Computed values

Calculations on tetragonal CsRbH₂ (space group P4/mmm) with SevenNet-0+D3(BJ) (machine-learned potential) yield a volume of 29.3 Å³ per atom.